Relaxed structures from a DFT study of Zn on Al's site at the Al core of the 90° Shockley partial in AlAs (F-43m)

They can include metastable forms and reference structures, such as a clean host or a free molecule. Learned potentials proposed many of the starting structures, and made any amorphous part.

The defect in the dipole's cell (Al287As288Zn, charge +1), relaxed in r2SCAN:
576
Lattice="19.6482 -19.728 0.0167 22.0094 19.728 -0.0284 0 0 16.0645" pbc="T T T"
As 20.443 -16.855 0.015
Al 22.743 -16.024 0.021
As 15.681 -13.561 0.014
As 22.635 -13.562 0.012
Al 18.008 -12.738 0.014
As 10.988 -10.271 0.026
As 17.978 -10.273 0.009
Al 20.302 -9.455 0.006
As 20.341 -6.99 0.002
As 27.227 -6.993 0
Al 22.66 -6.162 0
Al 29.538 -6.213 0.021
Al 8.628 -6.111 0.021
As 36.281 -3.798 -0.007
As 29.605 -3.745 0.016
As 8.555 -3.645 0.023
Al 3.83 -2.861 0.017
Al 1.121 0.418 0.021
Al 14.354 0.64 -0.003
As 35.476 2.83 0.012
As 21.183 2.875 -0.01
Al 23.519 3.718 -0.01
Al 37.803 3.705 -0.01
As 30.65 6.116 0.04
As 16.724 6.179 -0.001
As 23.631 6.176 -0.003
Al 19.034 6.989 -0.005
Al 25.964 6.994 0.005
Al 32.989 6.969 0.007
As 12.156 9.429 -0.01
As 19.059 9.442 0.004
As 26.003 9.459 0.002
Al 14.457 10.221 0.027
Al 21.363 10.279 -0.004
Al 28.332 10.288 0.015
As 21.326 12.739 -0.007
As 28.314 12.757 -0.001
Al 16.723 13.483 -0.003
Al 23.636 13.568 -0.009
As 23.525 16.028 -0.02
Al 18.889 16.828 -0.021
As 3.466 -0.414 0.085
Al 8.112 0.426 0.057
Al 30.634 3.635 0.1
As 14.432 12.666 0.073
Al 31.923 -3.019 0.23
As 32.478 -0.611 0.744
As 34.782 -0.618 1.752
Zn 11.09 0.644 1.825
As 12.234 -3.607 1.884
As 28.851 -0.472 1.94
Al 24.367 0.431 1.93
As 16.982 -16.846 2.016
Al 19.297 -16.017 2.022
As 19.176 -13.56 2.019
As 26.066 -13.523 1.997
Al 14.48 -12.767 2.023
Al 21.487 -12.739 2.018
As 14.476 -10.285 2.018
As 21.452 -10.279 2.012
As 28.333 -10.261 1.999
Al 16.813 -9.456 2.018
Al 30.65 -9.518 2.009
Al 9.825 -9.409 2.038
Al 23.758 -9.449 2.012
As 30.643 -7.085 2.014
As 16.857 -6.984 2.02
As 23.789 -6.991 2.006
As 9.836 -6.917 2.03
Al 19.195 -6.168 2.011
Al 26.097 -6.181 2.005
Al 12.185 -6.089 1.966
As 5.053 -3.661 2.033
As 19.33 -3.703 2.011
As 26.196 -3.718 1.997
Al 35.153 -3.05 2.018
Al 14.648 -2.871 1.969
Al 21.671 -2.865 1.998
Al 28.503 -2.931 2.015
As 15.086 -0.418 2.023
As 22.013 -0.413 1.979
Al 17.455 0.419 1.994
Al 39.331 0.431 1.972
As 4.239 2.87 2.007
As 17.727 2.869 1.997
As 24.687 2.879 1.987
As 10.911 3.024 1.974
Al 34.199 3.584 2.023
Al 20.05 3.704 1.996
Al 27.056 3.684 2
Al 6.498 3.758 1.978
Al 13.188 3.789 2.035
As 34.149 6.08 2.006
As 13.286 6.221 2.003
As 20.164 6.161 2.004
As 27.137 6.151 2.008
Al 8.705 7.03 1.967
Al 15.593 6.986 2.016
Al 22.479 7 2.004
As 15.609 9.428 2.03
As 29.512 9.446 2.023
As 22.52 9.462 2.006
Al 17.906 10.25 2.014
Al 24.84 10.293 2.008
As 17.87 12.704 2.015
As 24.818 12.759 2.002
Al 20.16 13.546 2.002
Al 27.141 13.6 2.008
As 20.045 16.005 1.988
Al 22.334 16.849 1.986
As 22.002 19.303 1.989
Al 32.935 -6.307 2.123
Al 7.381 -2.783 2.065
Al 4.694 0.43 2.054
Al 29.484 6.961 2.051
As 7.105 -0.325 2.172
As 31.765 2.783 2.155
As 32.893 -3.871 2.266
Al 31.081 0.414 2.477
As 11.779 -0.448 3.843
As 38.123 -0.425 3.922
Al 27.701 0.419 3.894
Al 35.744 0.416 3.889
As 20.449 -16.854 4.027
Al 22.749 -16.026 4.034
As 15.679 -13.57 4.026
As 22.631 -13.569 4.026
Al 18.007 -12.745 4.025
Al 24.927 -12.741 4.021
As 10.99 -10.281 4.038
As 17.981 -10.282 4.021
As 24.884 -10.289 4.017
Al 20.303 -9.46 4.019
Al 27.183 -9.485 4.012
Al 13.317 -9.414 4.02
As 20.344 -6.997 4.013
As 27.184 -7.047 4.014
As 13.337 -6.924 4.003
Al 29.5 -6.337 4.022
Al 22.66 -6.165 4.011
Al 15.692 -6.128 4.019
Al 8.68 -6.025 4.044
As 29.492 -3.917 4.006
As 36.288 -3.773 4.048
As 15.787 -3.65 4.019
As 22.787 -3.704 4.004
Al 3.805 -2.87 4.029
Al 18.174 -2.864 4.009
Al 25.104 -2.876 4
Al 11.179 -2.815 3.97
As 3.475 -0.416 4.013
As 18.509 -0.413 4.034
As 25.398 -0.42 3.969
Al 1.145 0.422 3.998
Al 20.878 0.423 3.997
As 28.21 2.841 4.03
As 14.315 2.878 3.994
As 21.188 2.873 3.998
As 35.454 2.857 4.01
As 7.555 3.023 4.023
Al 16.617 3.698 4.015
Al 23.525 3.711 3.995
Al 37.799 3.697 3.989
Al 9.834 3.847 4.004
As 16.716 6.151 4.02
As 23.64 6.173 4.006
As 9.84 6.279 3.986
Al 12.147 7.025 4.011
Al 19.022 6.976 4.014
Al 25.972 7 4.012
Al 32.99 6.956 4.021
As 19.053 9.43 4.017
As 12.15 9.459 4.015
As 26.019 9.472 4.012
Al 14.464 10.211 4.046
Al 21.356 10.271 4.014
Al 28.351 10.315 4.024
As 21.32 12.731 4.009
As 28.358 12.801 4.013
Al 16.725 13.498 4.032
Al 23.627 13.56 4.007
As 23.508 16.019 3.996
Al 18.887 16.849 3.987
As 8.706 -3.51 4.054
Al 14.026 0.432 4.079
As 30.646 6.109 4.083
As 14.45 12.645 4.089
Al 30.621 3.627 4.15
Al 31.704 -3.044 4.268
Al 8.053 0.629 4.308
As 31.19 -0.624 4.802
Al 10.349 0.611 5.481
As 28.875 -0.617 5.776
As 34.812 -0.482 5.929
Al 39.313 0.419 5.939
As 16.961 -16.856 6.027
Al 19.283 -16.029 6.034
As 19.167 -13.569 6.035
As 26.056 -13.518 6.049
Al 14.515 -12.73 6.035
Al 21.48 -12.748 6.034
As 14.493 -10.26 6.023
As 21.444 -10.287 6.029
As 28.331 -10.254 6.027
Al 23.749 -9.459 6.023
Al 30.645 -9.497 6.043
Al 9.828 -9.414 6.047
Al 16.826 -9.444 6.025
As 16.867 -6.978 6.013
As 23.774 -7.004 6.022
As 9.84 -6.923 6.046
Al 19.202 -6.164 6.017
Al 26.082 -6.209 6.023
Al 12.189 -6.087 6.037
As 26.157 -3.757 6.018
As 5.008 -3.705 6.032
As 19.335 -3.703 6.006
As 12.248 -3.604 6.05
Al 28.467 -3.037 6.003
Al 21.673 -2.865 6.009
Al 35.13 -2.946 6.038
Al 7.318 -2.816 6.044
As 22.012 -0.415 5.997
Al 24.339 0.443 5.988
As 4.21 2.873 6.038
As 17.742 2.864 6.016
As 24.669 2.889 6.01
As 10.967 2.956 5.962
Al 13.248 3.75 6.008
Al 20.057 3.698 6.01
Al 27.026 3.705 6.014
As 13.285 6.195 6.005
As 20.169 6.158 6.019
As 27.127 6.167 6.026
As 34.197 6.158 6.028
Al 8.699 7.035 6.003
Al 15.59 6.98 6.032
Al 22.482 6.991 6.015
As 22.517 9.452 6.02
As 29.507 9.459 6.038
Al 17.909 10.241 6.027
Al 24.835 10.277 6.02
As 17.88 12.69 6.027
As 24.801 12.738 6.014
Al 20.163 13.554 6.015
Al 27.12 13.568 6.016
As 20.045 16.017 5.998
Al 22.335 16.857 6.002
As 22.021 19.316 5.976
As 30.642 -7.059 6.051
Al 32.944 -6.298 6.109
Al 14.651 -2.805 6.058
As 6.751 -0.415 6.122
Al 4.478 0.413 6.076
Al 17.368 0.419 6.062
Al 34.277 3.694 6.054
Al 6.475 3.761 6.051
Al 29.471 6.981 6.066
As 15.609 9.424 6.051
As 32.911 -3.858 6.196
As 14.991 -0.355 6.172
As 31.943 2.833 6.174
Al 32.598 0.455 6.489
As 10.198 -0.415 7.745
As 25.551 -0.412 7.938
Al 27.937 0.424 7.909
Al 35.971 0.396 7.89
As 20.43 -16.857 8.048
As 15.682 -13.563 8.046
As 22.628 -13.562 8.046
Al 18.009 -12.739 8.045
Al 24.914 -12.697 8.041
As 17.979 -10.274 8.037
As 24.894 -10.246 8.036
Al 20.302 -9.454 8.036
Al 13.326 -9.442 8.038
Al 27.2 -9.44 8.032
As 13.371 -6.969 8.018
As 20.341 -6.989 8.03
As 27.226 -6.988 8.035
Al 15.718 -6.158 8.026
Al 22.659 -6.16 8.029
As 36.283 -3.796 8.026
As 15.853 -3.699 8.014
As 22.791 -3.694 8.02
As 29.606 -3.744 8.049
Al 18.211 -2.875 8.021
Al 25.113 -2.859 8.017
Al 10.833 -2.797 7.953
As 18.589 -0.432 8.001
As 38.277 -0.434 7.981
Al 20.903 0.426 7.999
As 35.476 2.829 8.044
As 7.622 2.879 8.026
As 21.195 2.877 8.019
As 28.238 2.863 8.001
As 14.405 3.018 8.017
Al 23.524 3.718 8.02
Al 37.804 3.703 8.022
Al 9.87 3.781 7.972
Al 16.687 3.765 8.025
As 9.846 6.223 7.994
As 16.754 6.203 8.036
As 23.633 6.175 8.028
Al 12.15 6.996 8.013
Al 19.051 7.007 8.03
Al 25.964 6.99 8.036
Al 32.989 6.967 8.039
As 12.152 9.432 8.022
As 19.068 9.457 8.037
As 25.999 9.452 8.034
Al 21.369 10.285 8.028
Al 28.327 10.276 8.047
As 21.326 12.744 8.026
As 28.299 12.741 8.031
Al 16.723 13.484 8.03
Al 23.634 13.568 8.024
As 23.516 16.026 8.013
Al 18.891 16.829 8.012
Al 22.726 -16.024 8.055
As 10.989 -10.273 8.059
Al 29.538 -6.212 8.053
Al 8.61 -6.134 8.055
As 8.517 -3.677 8.06
Al 3.817 -2.865 8.05
As 3.444 -0.419 8.119
Al 1.107 0.415 8.055
Al 7.911 0.403 8.102
Al 30.633 3.634 8.131
As 30.649 6.115 8.072
Al 14.456 10.222 8.059
As 14.432 12.667 8.106
Al 31.924 -3.018 8.263
Al 13.964 0.621 8.263
As 32.48 -0.61 8.777
Al 11.648 0.619 9.406
As 34.784 -0.618 9.784
As 12.263 -3.584 9.897
As 26.06 -13.524 10.031
As 21.45 -10.277 10.045
As 28.331 -10.263 10.031
Al 16.815 -9.46 10.047
Al 30.647 -9.516 10.041
Al 23.755 -9.445 10.046
As 30.642 -7.083 10.047
As 16.862 -6.99 10.043
As 23.786 -6.987 10.038
Al 19.198 -6.169 10.04
Al 26.094 -6.175 10.038
Al 12.194 -6.072 9.99
As 19.337 -3.704 10.035
As 26.193 -3.713 10.029
Al 21.675 -2.861 10.027
Al 28.501 -2.929 10.046
Al 14.701 -2.829 10.002
As 28.846 -0.47 9.971
As 15.287 -0.433 10.044
As 22.033 -0.411 9.999
Al 17.555 0.412 10.034
Al 24.38 0.433 9.957
Al 39.334 0.43 10.011
As 4.222 2.867 10.041
As 10.965 2.943 9.966
As 17.771 2.871 10.028
As 24.692 2.882 10.02
Al 20.073 3.71 10.032
Al 27.059 3.685 10.033
Al 6.481 3.755 10.005
Al 13.225 3.81 9.992
As 34.149 6.079 10.038
As 13.293 6.241 10.035
As 20.179 6.166 10.037
As 27.139 6.153 10.041
Al 8.702 7.026 9.993
Al 15.602 6.995 10.041
Al 22.488 7.004 10.038
As 22.523 9.464 10.039
Al 17.909 10.257 10.045
Al 24.84 10.291 10.041
As 17.871 12.709 10.048
As 24.813 12.755 10.035
Al 20.162 13.549 10.036
Al 27.134 13.592 10.041
As 20.044 16.008 10.023
Al 22.333 16.85 10.022
As 22.008 19.305 10.035
As 16.98 -16.847 10.052
Al 19.294 -16.017 10.059
As 19.174 -13.56 10.053
Al 14.48 -12.77 10.056
Al 21.484 -12.738 10.053
As 14.478 -10.289 10.05
Al 9.829 -9.406 10.07
As 9.845 -6.913 10.059
As 5.035 -3.673 10.065
Al 35.154 -3.05 10.051
Al 7.359 -2.797 10.1
Al 4.644 0.423 10.107
Al 34.199 3.583 10.055
Al 29.486 6.962 10.084
As 15.613 9.437 10.062
As 29.515 9.447 10.056
Al 32.934 -6.306 10.155
As 7.02 -0.35 10.242
As 31.763 2.783 10.187
As 32.893 -3.87 10.299
Al 31.078 0.414 10.508
As 11.806 -0.389 11.712
Al 27.7 0.42 11.929
Al 35.744 0.416 11.922
Al 27.182 -9.484 12.041
Al 13.318 -9.414 12.049
As 20.343 -6.996 12.046
As 27.182 -7.045 12.045
As 13.342 -6.923 12.026
Al 22.658 -6.162 12.045
Al 15.703 -6.146 12.046
As 29.491 -3.916 12.038
As 15.816 -3.679 12.04
As 22.786 -3.7 12.037
Al 18.198 -2.87 12.04
Al 25.103 -2.872 12.035
Al 11.206 -2.768 11.962
As 25.397 -0.416 12.006
As 38.123 -0.425 11.957
Al 14.093 0.411 11.977
Al 20.946 0.424 12.039
As 14.325 2.873 11.98
As 21.205 2.878 12.039
As 35.454 2.857 12.044
As 7.56 3.006 12.036
Al 16.624 3.697 12.019
Al 23.537 3.716 12.033
Al 37.799 3.697 12.025
Al 9.843 3.81 11.977
As 9.848 6.25 11.993
As 16.722 6.151 12.045
As 23.647 6.179 12.041
Al 12.146 7.028 12.032
Al 19.026 6.978 12.041
Al 25.978 7.005 12.046
As 19.055 9.432 12.048
As 12.147 9.462 12.048
As 26.023 9.476 12.046
Al 21.358 10.273 12.046
As 21.321 12.732 12.043
As 28.365 12.808 12.043
Al 23.628 13.561 12.041
As 23.509 16.02 12.031
Al 18.886 16.85 12.021
As 20.449 -16.854 12.066
Al 22.75 -16.026 12.072
As 15.679 -13.571 12.06
As 22.63 -13.569 12.061
Al 18.006 -12.744 12.059
Al 24.925 -12.74 12.054
As 10.991 -10.28 12.071
As 17.98 -10.281 12.054
As 24.882 -10.288 12.05
Al 20.302 -9.459 12.052
Al 29.499 -6.336 12.055
Al 8.69 -6.014 12.069
As 36.288 -3.773 12.082
As 8.725 -3.497 12.074
Al 3.806 -2.871 12.066
As 3.481 -0.416 12.091
As 18.614 -0.427 12.062
Al 1.149 0.422 12.052
As 28.21 2.843 12.064
As 30.646 6.11 12.116
Al 32.991 6.957 12.054
Al 14.463 10.211 12.076
Al 28.355 10.321 12.056
As 14.449 12.646 12.123
Al 16.724 13.498 12.065
Al 30.621 3.629 12.183
Al 31.703 -3.044 12.301
Al 8.067 0.611 12.317
As 31.188 -0.624 12.834
Al 10.402 0.64 13.411
As 28.874 -0.617 13.81
As 28.334 -10.26 14.05
As 19.341 -3.706 14.046
Al 28.466 -3.037 14.036
Al 21.68 -2.866 14.048
As 34.809 -0.482 13.961
As 15.089 -0.426 14.049
Al 17.468 0.419 14.048
Al 24.351 0.444 14.035
Al 39.31 0.419 13.975
As 17.729 2.869 14.042
As 24.674 2.891 14.05
As 10.948 2.979 13.972
Al 20.056 3.701 14.043
Al 13.221 3.754 13.955
As 13.285 6.195 14.028
Al 8.707 7.027 14.012
Al 15.589 6.979 14.049
Al 22.483 6.994 14.048
As 24.809 12.744 14.047
Al 20.163 13.553 14.049
Al 27.131 13.577 14.047
As 20.046 16.016 14.032
Al 22.336 16.857 14.037
As 22.016 19.315 14.018
As 16.963 -16.855 14.062
Al 19.285 -16.027 14.07
As 19.167 -13.568 14.07
As 26.064 -13.522 14.076
Al 14.514 -12.728 14.067
Al 21.48 -12.747 14.069
As 14.492 -10.258 14.055
As 21.443 -10.286 14.063
Al 23.749 -9.458 14.056
Al 30.645 -9.498 14.076
Al 9.83 -9.408 14.078
Al 16.827 -9.448 14.06
As 30.641 -7.06 14.084
As 16.869 -6.983 14.05
As 23.773 -7.003 14.055
As 9.844 -6.914 14.074
Al 32.943 -6.298 14.142
Al 19.204 -6.168 14.054
Al 26.081 -6.209 14.056
Al 12.193 -6.081 14.054
As 26.156 -3.757 14.051
As 5.028 -3.694 14.063
As 12.255 -3.592 14.053
Al 14.668 -2.878 14.07
Al 35.129 -2.946 14.07
Al 7.346 -2.813 14.07
As 22.029 -0.416 14.057
Al 4.543 0.419 14.132
As 4.232 2.874 14.07
Al 27.029 3.708 14.05
Al 34.276 3.695 14.086
Al 6.499 3.758 14.072
As 20.167 6.159 14.05
As 27.13 6.171 14.061
As 34.196 6.159 14.061
Al 29.473 6.986 14.1
As 15.608 9.422 14.082
As 22.519 9.454 14.052
As 29.51 9.465 14.071
Al 17.909 10.239 14.057
Al 24.838 10.282 14.053
As 17.88 12.688 14.06
As 32.91 -3.858 14.229
As 6.844 -0.405 14.199
As 31.943 2.834 14.207
Al 32.596 0.456 14.521
As 10.548 -0.335 15.754
Al 27.94 0.423 15.946
Al 35.967 0.397 15.921
As 13.365 -6.963 16.047
Al 10.881 -2.77 15.983
As 25.556 -0.415 15.983
As 38.27 -0.436 16.012
Al 20.89 0.424 16.047
As 28.24 2.862 16.036
As 14.295 3.024 16.041
Al 9.868 3.814 16
As 9.846 6.247 16.018
Al 12.154 6.993 16.043
Al 24.922 -12.699 16.069
As 24.897 -10.249 16.066
Al 13.325 -9.438 16.068
Al 27.204 -9.447 16.059
Al 15.716 -6.167 16.063
As 15.849 -3.702 16.059
As 22.793 -3.697 16.059
Al 18.212 -2.883 16.057
Al 25.115 -2.862 16.053
As 18.558 -0.432 16.057
As 7.642 2.88 16.055
Al 16.648 3.738 16.052
